Computed values

According to r²SCAN+rVV10, the reaction Cu(hfac)2 → C10HCuF12O4* + H* (by C-H scission; Cu(hfac)2 = bis(hexafluoroacetylacetonato)copper) at a full inhibitor layer of (dimethylamino)trimethylsilane (bound by SiMe3(NMe2) → SiC5H14N* + ½ H2; 1.9 per nm²) on clean Ru(0001) (1.57 nm² cell) (remark: an unconfirmed saddle; the inhibitors move aside, over an unknown barrier) has a QTAIM charge of the reacting Ru atom at the transition state of 0.09 e, a QTAIM charge of the reacting C atom at the transition state of -0.28 e and a QTAIM charge of the reacting H atom at the transition state of -0.06 e.